Formula, System, Functional, Remark, d(C–C) at the saddle point for the bond being cleaved [Å], "Absolute value of the transition-state imaginary frequency, frozen slab [1/cm]", "Q_ads^TS (Bader, net) [e]", Zero-point energy contribution to the forward activation barrier [eV]
elementary step CCHCHC(O)CHC* + * → CHCHC* + CCHCO* on Rh(111), -, rev-vdW-DF2, -, 1.93, 421, -0.84, -0.05
elementary step CH3CH* → CH3* + CH* on the Mo/N termination of β-Mo2N(001), -, rev-vdW-DF2, -, 1.96, 546, -0.91, -0.04
splitting of adsorbed C2 into 2 adsorbed carbon atoms on the (100) face of HfN terminated by hafnium and nitrogen, -, rev-vdW-DF2, the program warned about an electronic state, 2.41, 319, -1.49, -0.05
reaction C2* → 2 C* on Mo(110) precovered with 10.7 O per nm², supercell area of 1.12 nm², rev-vdW-DF2, "the layer has a lower arrangement that the search missed; the layer rearranges into a higher form than its reference, and a lower one may exist", 1.96, 303, -1.97, -0.06
elementary step CCHCHCCHCO* + * → CHCCHCHC* + CO* on Ir(111), -, rev-vdW-DF2, -, 1.90, 476, -0.57, -0.04
reaction chain-C6* → CCCCC* + C* on Si-terminated PtSi(011) (axes b < a < c), chain-C6: a chain of bare carbon atoms, rev-vdW-DF2, -, 2.21, 215, -3.10, -0.08
CCO* dissociation into CO* and C* on Co(0001), -, rev-vdW-DF2, -, 1.79, 420, -0.72, -0.06
reaction cyclo[CCCHCHCHCH]* → CHCHCHCCCH* on Si-terminated hexagonal MoSi2(10-11), -, rev-vdW-DF2, -, 2.18, 287, -3.04, -0.12
CH2C* dissociation into CH2* and C* on Ru(10-15), -, rev-vdW-DF2, -, 2.25, 304, -0.90, -0.08
the reaction chain-C6* → CCCC* + C2* on Si-terminated tetragonal WSi2(112), chain-C6: a chain of bare carbon atoms, rev-vdW-DF2, -, 2.41, 364, -5.61, -0.11
the reaction CHC* → CH* + C* on Al/Sc-terminated Al3Sc(111) precovered with 13.8 N per nm², 1.16 nm² cell, rev-vdW-DF2, "the layer has a lower arrangement that the search missed; the barrier may be too high, as the path starts above the reactants' lowest state; the surface itself rearranges; counts from the reactant's rearranged layer; the top may be too high, as its layer is in a higher form than the reactant's; the layer is metastable", 2.16, 374, -3.61, -0.09
dissociation of adsorbed CH2C(C)CH into adsorbed CH2CC and CH on the Al-terminated RuAl(100) surface, -, rev-vdW-DF2, -, 2.18, 360, -3.35, -0.12
ring cleavage of surface-bound cyclo[CCHCHCHCH] to give the open-chain species CHCHCHCHC* on Ni(111), -, rev-vdW-DF2, -, 1.92, 355, -0.70, -0.06
the reaction CHCC* → CH* + C2* on Al/Ir-terminated IrAl(110), -, rev-vdW-DF2, -, 1.99, 469, -1.55, -0.05
reaction CH3C* → CH3* + C* on Si-terminated HfSi(210) (axes b < c < a), -, rev-vdW-DF2, -, 2.44, 258, -1.96, -0.09
dissociation step *CCCC → *CCC + *C on the (110) facet of NiAl terminated by both Al and Ni, -, rev-vdW-DF2, -, 2.03, 363, -3.37, -0.05
ring-opening step cyclo[CCCHCHCH]* → CCHCHCHC* on the Si-terminated TaSi2(10-12) surface, -, rev-vdW-DF2, -, 1.98, 325, -1.90, -0.12
dissociation of adsorbed CCCHCO into adsorbed CHCC and CO on the Si-terminated CoSi2(111) surface, -, rev-vdW-DF2, -, 1.90, 433, -1.79, -0.07
the reaction CH2C* → CH2* + C* on Co/Si-terminated CoSi(100), -, rev-vdW-DF2, -, 2.13, 348, -2.29, -0.09
reaction chain-C6* → CCCC* + C2* on Si-terminated C54-TiSi2(111), chain-C6: a chain of bare carbon atoms, rev-vdW-DF2, the surface itself rearranges, 2.22, 274, -6.17, -0.08
the reaction cyclo[C(O)CCHCHCH]* → CHCHCHCCO* on Cu(111), -, rev-vdW-DF2, -, 2.10, 306, -0.79, -0.09
reaction cyclo[C(CHCH3)CHCHCHCH]* → cyclo[C(CH)CHCHCHCH]* + CH3* on Ni-terminated δ-Ni2Si(100) (axes b < a < c), -, rev-vdW-DF2, -, 2.15, 304, -0.54, -0.09
the reaction C2H4* → 2 CH2* on N-terminated ε-TaN(10-11), -, rev-vdW-DF2, -, 2.20, 480, -1.16, -0.12
C6* (chain) → CCCCC* + C* on Al-terminated Al3Ta(110), chain-C6: a chain of bare carbon atoms, rev-vdW-DF2, -, 2.26, 197, -6.56, -0.02